Task: estimate the hybrid DFT (HSE06) result for the H interstitial next to the C interstitial in diamond cubic Si (charge 0, spin 1/2, about C1 symmetry, nucleus: Si with 4 Si at 2.36 to 2.43 Å, 5.69 Å from the atom with the most spin) (remark: the isotropic part lacks core polarization).
Answer: isotropic ²⁹Si hyperfine parameter A_iso -70.5 MHz and ²⁹Si dipolar hyperfine coupling T (A∥ = a_iso + 2T) -4.76 MHz

Q: What does PBEsol on HSE06 geometries give for the H interstitial next to C on the Si site in 4H-SiC in P6₃mc, #186 (4H polytype, charge 0, spin 1/2, on the hexagonal site of Si, about Cs symmetry, nucleus: Si with 4 C at 1.88 to 2.00 Å, 3.19 Å from the atom with the most spin) (remark: the isotropic part lacks core polarization)?
A: The isotropic ²⁹Si hyperfine parameter A_iso is -82.5 MHz and the ²⁹Si dipolar hyperfine coupling T (A∥ = a_iso + 2T) is -6.08 MHz.

Task: estimate the r2SCAN on HSE06 geometries result for the F interstitial next to N incorporated on the O sublattice in low quartz (SiO₂) (charge -1, spin 1/2, about C1 symmetry, nucleus: Si with 3 O at 1.66 to 1.72 Å, 1 F at 1.72 Å and 1 N at 1.73 Å, 1.73 Å from the atom with the most spin) (remark: the isotropic part lacks core polarization).
Answer: isotropic ²⁹Si hyperfine parameter A_iso 35.4 MHz and ²⁹Si dipolar hyperfine coupling T (A∥ = a_iso + 2T) -0.73 MHz

Q: What does r2SCAN on HSE06 geometries give for Ti on Si's site next to a vacancy of N in β-Si3N4 in P63/m (charge -3, spin 1, on the N site with 3 Si at a mean 1.74 Å, about Cs symmetry, nucleus: Si with 4 N at 1.71 to 1.75 Å, 5.14 Å from the atom with the most spin, mean of 2 alike) (remark: the ground state is unsure; the isotropic part lacks core polarization)?
A: The isotropic ²⁹Si hyperfine parameter A_iso is -7.12 MHz and the ²⁹Si dipolar hyperfine coupling T (A∥ = a_iso + 2T) is -0.32 MHz.